Within HSE, a Pb-on-Zn substitution (Pb_Zn) in O1 Zn1 (uncharged) is found to have a Pb-O bond length (3 nearest O atoms) of 2.27 Å, a Pb–O bond-stretching force constant (3 nearest O neighbours) of 6.7 eV/Å², a d(Pb–O) for the 4th nearest O atom of 2.40 Å and a bond-stretching force constant k between Pb and its 4th closest O atom of 3.6 eV/Å².